Computed values

| crystal | symmetry | system | method | theoretical E_g [eV] |
|---|---|---|---|---|
| CaGaBSnO6 | R3 | - | evGW0@PBEsol | 5.25 |
| Fe2Sr2Ca3BaO12 | P-4 | - | MS-PBEl | 0.00 |
| AlNiPt2Co2 | - | (110)-oriented film, about 8 Å thick, with Cu for the outermost Al | hybrid DFT (HSE06) | 0.00 |
| Cs2Zn2STe2 | C2/m | - | HSEsol | 2.27 |